Computed values

Within r2SCAN on r2SCAN+rVV10 geometries, an I atom (in ITi; bonded to Ti) of reacted TiI4 (split into ITi (on O and Ru) and 3 × I (on Ru)) on Ru(0001)-p(2×2)-O (θ = 1/4, hcp sites) (at a coverage of 0.99/nm²) (remark: other products may be lower) is found to have a Bader charge of I (ground state) of -0.58 e, a Bader charge of I (with the core hole, counting its charge) of 0.04 e and an adsorbate's gain of Bader electrons with the core hole (which overstates the charge transfer) of 0.79. An I atom (bonded to Al of the surface) of reacted TiI4 (split into I3Ti (on Al and O) and I (on Al)) on bare α-Al2O3(0001) (coverage 0.73 per nm²) was studied in r2SCAN on r2SCAN+rVV10 geometries (remark: other products may be lower), where its Bader charge of I (ground state) equals -0.79 e, its Bader charge of I (with the core hole, counting its charge) equals 0.05 e and its adsorbate's gain of Bader electrons with the core hole (which overstates the charge transfer) equals 0.17. An I atom (in HHfI2S; bonded to Hf; one of 2 alike) of the adsorbed product of the step O-HfI3* + H2S → O-HfI2(SH)* + HI (earlier: HfI4 binds at O-H and loses I as HI) on α-cristobalite SiO2(101) with 4.9 single silanols per nm² (coverage 0.61 per nm²) was studied in r2SCAN on r2SCAN+rVV10 geometries (remark: the product may have lower forms), where its Bader charge of I (ground state) equals -0.50 e, its Bader charge of I (with the core hole, counting its charge) equals 0.16 e, its adsorbate's gain of Bader electrons with the core hole (which overstates the charge transfer) equals 0.14 and its range of the initial-state I 3d5/2 shifts over the like atoms (highest less lowest) equals 0.31 eV. An I atom (bonded to 3 Ir of the surface; one of 2 alike) of reacted SiH2I2 (split into SiH (on Ir), H (on Ir) and 2 × I (on Ir)) on clean Ir(111) surface (at a coverage of 0.98/nm²) was studied in r2SCAN on r2SCAN+rVV10 geometries (remark: other products may be lower), where its Bader charge of I (ground state) equals -0.01 e, its Bader charge of I (with the core hole, counting its charge) equals 0.14 e and its adsorbate's gain of Bader electrons with the core hole (which overstates the charge transfer) equals 0.88. An I atom (in H2ISi; bonded to Si) of reacted SiH2I2 (split into ClH2ISi (with Cl from the slab, with no bond to the surface) and I (on Si)) on dimerized Si(100) (2×1) with a monolayer of Cl, one on each dimer atom (at a coverage of 0.85/nm²) was studied in r2SCAN on r2SCAN+rVV10 geometries (remark: other products may be lower), where its Bader charge of I (ground state) equals -0.56 e, its Bader charge of I (with the core hole, counting its charge) equals 0.14 e and its adsorbate's gain of Bader electrons with the core hole (which overstates the charge transfer) equals 0.20.